Computed values

compound; space group; functional; result
AgZnAl2; C2/m; r²SCAN; "Drude plasma frequency 8.57 eV; vF,rms 12.5 ×10⁵ m/s; product of resistivity and mean free path 8.74 ×10⁻¹⁶ Ω m²; ħω_p,min 6.96 eV; highest plasma frequency ωp in any direction 9.34 eV; electrical resistivity times electron mean free path (ρ·λ) for transport along the best axis 7.49 ×10⁻¹⁶ Ω m²"
Mg₂Al₁₇; R-3m, No. 166; r²SCAN; "Drude plasma frequency 7.23 eV; vF,rms 9.50 ×10⁵ m/s; product of resistivity and mean free path 9.49 ×10⁻¹⁶ Ω m²; ħω_p,min 7.06 eV; highest plasma frequency ωp in any direction 7.31 eV; electrical resistivity times electron mean free path (ρ·λ) for transport along the best axis 9.43 ×10⁻¹⁶ Ω m²"
LaAu₂Ga; P6₃/mmc, No. 194; r²SCAN; "Drude plasma frequency 4.79 eV; vF,rms 5.83 ×10⁵ m/s; product of resistivity and mean free path 14.0 ×10⁻¹⁶ Ω m²; ħω_p,min 3.34 eV; highest plasma frequency ωp in any direction 5.37 eV; electrical resistivity times electron mean free path (ρ·λ) for transport along the best axis 11.7 ×10⁻¹⁶ Ω m²"
Zr₂Rh₆C; Fm-3m, No. 225; r²SCAN; "Drude plasma frequency 4.10 eV; vF,rms 3.55 ×10⁵ m/s; product of resistivity and mean free path 11.1 ×10⁻¹⁶ Ω m²"
PrFe₂Ge₂; I4/mmm, No. 139; r²SCAN; "Drude plasma frequency 3.89 eV; vF,rms 4.65 ×10⁵ m/s; product of resistivity and mean free path 18.4 ×10⁻¹⁶ Ω m²; ħω_p,min 3.71 eV; highest plasma frequency ωp in any direction 4.23 eV; electrical resistivity times electron mean free path (ρ·λ) for transport along the best axis 17.0 ×10⁻¹⁶ Ω m²"
NiPd₂Au; R-3m, No. 166; r²SCAN; "Drude plasma frequency 6.31 eV; vF,rms 6.77 ×10⁵ m/s; product of resistivity and mean free path 9.48 ×10⁻¹⁶ Ω m²; ħω_p,min 5.13 eV; highest plasma frequency ωp in any direction 6.82 eV; electrical resistivity times electron mean free path (ρ·λ) for transport along the best axis 7.92 ×10⁻¹⁶ Ω m²"
ordered Ba₀.₂Sr₀.₈; R-3m, No. 166; r²SCAN; "Drude plasma frequency 1.35 eV; vF,rms 1.93 ×10⁵ m/s; product of resistivity and mean free path 58.6 ×10⁻¹⁶ Ω m²; ħω_p,min 0.95 eV; highest plasma frequency ωp in any direction 1.51 eV; electrical resistivity times electron mean free path (ρ·λ) for transport along the best axis 48.7 ×10⁻¹⁶ Ω m²"
Ba2AuIn5; Cmcm; r²SCAN; "Drude plasma frequency 2.79 eV; vF,rms 4.96 ×10⁵ m/s; product of resistivity and mean free path 33.2 ×10⁻¹⁶ Ω m²; ħω_p,min 2.51 eV; highest plasma frequency ωp in any direction 3.04 eV; electrical resistivity times electron mean free path (ρ·λ) for transport along the best axis 29.7 ×10⁻¹⁶ Ω m²"
NbVPd₂; P4/mmm, No. 123; r²SCAN; "Drude plasma frequency 4.56 eV; vF,rms 3.35 ×10⁵ m/s; product of resistivity and mean free path 8.77 ×10⁻¹⁶ Ω m²; ħω_p,min 4.30 eV; highest plasma frequency ωp in any direction 5.03 eV; electrical resistivity times electron mean free path (ρ·λ) for transport along the best axis 8.49 ×10⁻¹⁶ Ω m²"
FePt₂; I4/mmm, No. 139; r²SCAN; "Drude plasma frequency 7.10 eV; vF,rms 6.98 ×10⁵ m/s; product of resistivity and mean free path 7.69 ×10⁻¹⁶ Ω m²; ħω_p,min 5.57 eV; highest plasma frequency ωp in any direction 7.76 eV; electrical resistivity times electron mean free path (ρ·λ) for transport along the best axis 6.15 ×10⁻¹⁶ Ω m²"
YMgIr₂Ga₂; P-3m1, No. 164; r²SCAN; "Drude plasma frequency 3.78 eV; vF,rms 6.70 ×10⁵ m/s; product of resistivity and mean free path 24.5 ×10⁻¹⁶ Ω m²; ħω_p,min 1.96 eV; highest plasma frequency ωp in any direction 4.42 eV; electrical resistivity times electron mean free path (ρ·λ) for transport along the best axis 18.5 ×10⁻¹⁶ Ω m²"
YNiP; P-6m2, No. 187; r²SCAN; "Drude plasma frequency 3.40 eV; vF,rms 3.67 ×10⁵ m/s; product of resistivity and mean free path 17.3 ×10⁻¹⁶ Ω m²; ħω_p,min 1.65 eV; highest plasma frequency ωp in any direction 3.99 eV; electrical resistivity times electron mean free path (ρ·λ) for transport along the best axis 13.1 ×10⁻¹⁶ Ω m²"
ZrNiRhGa; I-4m2, No. 119; r²SCAN; "Drude plasma frequency 1.85 eV; vF,rms 3.08 ×10⁵ m/s; product of resistivity and mean free path 48.4 ×10⁻¹⁶ Ω m²; ħω_p,min 1.58 eV; highest plasma frequency ωp in any direction 2.29 eV; electrical resistivity times electron mean free path (ρ·λ) for transport along the best axis 31.6 ×10⁻¹⁶ Ω m²"
Ca₂ScPd₉; P4/mmm, No. 123; r²SCAN; "Drude plasma frequency 4.02 eV; vF,rms 3.87 ×10⁵ m/s; product of resistivity and mean free path 14.5 ×10⁻¹⁶ Ω m²; ħω_p,min 3.87 eV; highest plasma frequency ωp in any direction 4.10 eV; electrical resistivity times electron mean free path (ρ·λ) for transport along the best axis 14.3 ×10⁻¹⁶ Ω m²"
Mg₂Pd₂Zn₃; C2/m, No. 12; r²SCAN; "Drude plasma frequency 7.18 eV; vF,rms 9.66 ×10⁵ m/s; product of resistivity and mean free path 9.67 ×10⁻¹⁶ Ω m²; ħω_p,min 6.51 eV; highest plasma frequency ωp in any direction 7.61 eV; electrical resistivity times electron mean free path (ρ·λ) for transport along the best axis 8.84 ×10⁻¹⁶ Ω m²"
BaY2In2; P4/mbm; r²SCAN; "Drude plasma frequency 2.83 eV; vF,rms 3.64 ×10⁵ m/s; product of resistivity and mean free path 24.8 ×10⁻¹⁶ Ω m²; ħω_p,min 2.03 eV; highest plasma frequency ωp in any direction 3.96 eV; electrical resistivity times electron mean free path (ρ·λ) for transport along the best axis 14.3 ×10⁻¹⁶ Ω m²"